r²SCAN+rVV10 predicts that Cs3LaDy2Se6 (C2/m) has an average volume of cesium atoms by Bader partitioning of 37.5 Å³, an average volume of lanthanum atoms by Bader partitioning of 22.2 Å³, an average volume of dysprosium atoms by Bader partitioning of 16.9 Å³ and an average volume of selenium atoms by Bader partitioning of 38.1 Å³. r²SCAN+rVV10 predicts that Ta2PtTe6 (C2/m) has a heat of formation of -0.40 eV/atom. r²SCAN predicts that C₆H₉ClN₂ (P1̄, triclinic) has a non-SOC r2SCAN band gap of 3.94 eV. r²SCAN+U gives CaF₅Fe (C2/c, monoclinic) a heat of formation of -3.32 eV/atom. r²SCAN gives CdV2O6 (Pbcn) a minimum vanadium–oxygen bond distance d_min of 1.65 Å and a minimum cadmium–oxygen bond distance d_min of 2.22 Å. r²SCAN predicts that Li5AmO6 (C2/m) has a m_e* (DOS) of 2.1 m₀, an effective density of states in the conduction band at 300 K of 7.4e+19 per cm³, an energy separation to the next conduction band of the same spin of 0.27 eV, a spin splitting between the conduction band edges of 1.17 eV, a m_h* of 4.6 m₀ and a hole density-of-states effective mass of 3.2 m₀. r²SCAN+rVV10 gives Hg₃S₄Tl₂ (C2/c, monoclinic) a minimum mercury–sulfur bond distance d_min of 2.36 Å and a minimum thallium–sulfur bond distance d_min of 2.94 Å. r²SCAN predicts that O₁₄STe₄Tm₂ (P1̄, triclinic) has an electron effective mass m_e* at 15° to [101] of 1.8 m₀, an electron effective mass at 12° from the normal to the ac plane of 2.3 m₀ and a m_n* at 19° to the bc-plane normal of 6.0 m₀.